At the r²SCAN+rVV10 level, polar orthorhombic (Pca21) HfO2 with Gd on 3.12% of the cation sites and F on 1.56% of the anion sites (no applied stress, one quasirandom Hf31GdO63F supercell, lowest-energy route found for polarity inversion of 32 f.u., path unconstrained) (remark: not checked against measurements) shows a switching barrier of 58.4 meV per formula unit.

At the LDA level, polar orthorhombic (Pca21) Hf0.5Zr0.5O2 with Co on 6.25% of the cation sites and compensating vacancies on 3.12% of the O sites (stress-free, one quasi-random Hf15Zr15Co2O62 cell, lowest unconstrained path found for polarization reversal in 32 formula units) (remark: not checked against measurements) shows a switching barrier of 22.3 meV per formula unit.

According to r²SCAN+rVV10, polar orthorhombic (Pca21) Hf0.5Zr0.5O2 with La on 12.5% of the cation sites and Ta on 12.5% of the cation sites (stress-free, one quasi-random Hf12Zr12La4Ta4O64 cell, lowest unconstrained path found for polarization reversal in 32 formula units) (remark: not checked against measurements; the polar phase is strongly distorted) has a switching barrier of 0.4 meV per formula unit.

At the HSE06 on r²SCAN+rVV10 geometries level, La/Ta co-substituted Pca2₁ HfO2 (La on 3.12% of cation sites, Ta on 3.12% of cation sites) (unstressed, a single quasi-random Hf30LaTaO64 supercell, uniform P reversal in which polar and spacer layers trade places) (remark: not checked against measurements; may be too low, as this method's own top may lie elsewhere; another path to the same state is lower) shows a switching barrier of 36.9 meV per formula unit.